r2SCAN+rVV10 gives tetragonal (P42/nmc) ZrO2 with Ba on 3.12% of the cation sites and Nb on 6.25% of the cation sites (stress-free, one quasi-random Zr29Nb2BaO64 cell) a mean bond length of niobium atoms of 1.942 angstrom.